compound	space group	theory	magnitude of the Be quadrupole coupling constant [MHz]	frequency of the uppermost Be NQR line [MHz]	principal EFG component V_zz at the Ga site [×10²¹ V/m²]	asymmetry parameter of the electric field gradient at Ga	magnitude of the Ga quadrupole coupling constant [MHz]	frequency of the uppermost Ga NQR line [MHz]
Be2Cl6CsGa	C2/c	r2SCAN+rVV10	1.25	0.626	-0.98	0.74	4.04	2.20